First-principles data

amorphous Ga2O3, Ga atom (neighbours O at 1.81, 1.84, 1.86 and 1.95 Å; H at 1.94 Å; nearest metal Ga at 3.18 Å; 1.94 Å from the defect) at interstitial H (charge 0; as H on metal; nearest metals Ga at 1.8 Å, Ga at 1.9 Å, Ga at 2.4 Å, Ga at 2.9 Å and Ga at 3.0 Å) | HSE06 on r2SCAN geometries (remark: a learned potential made the glass; the structure isn't a minimum in HSE06; this method's Ga and In couplings were 30 to 70% too small in two measured radicals; the isotropic part lacks core polarization; this form is never the stable one in HSE06) | Ga-69 isotropic HFCC: -53.5 MHz | principal ⁶⁹Ga hyperfine coupling constant of smallest magnitude: -43.7 MHz | principal value of A(⁶⁹Ga) with the second-largest magnitude: -57.7 MHz | ⁶⁹Ga hyperfine principal value (largest in magnitude): -58.9 MHz
α-cristobalite SiO2(101) slab bearing 4.9 NH2 groups per square nanometer of surface, reaction N-H* + AlCl3 → N-AlCl2* + HCl (first ligand exchange), 1.63 nm² surface cell | HSE06-D3(BJ)//r2SCAN+rVV10 (remark: r2SCAN+rVV10 missed its lab check on barriers; a higher saddle may lie on the way; the surface is metastable, as it has a lower form) | forward reaction barrier from the adsorbed state: 1.14 eV | relative energy of the transition state (zero = separated reactants): -1.30 eV | reverse activation energy from the adsorbed products: 0.19 eV | overall barrier height, largest energy difference between any state and a later, higher one, counting desorption: 1.46 eV